r2SCAN+rVV10 run on NaLi5MgTe4 (Pmmn), (201) surface, against: InP finished: ionization potential (semilocal DFT) = 4.75 eV, semilocal electron affinity χ = E_vac − EC = 1.74 eV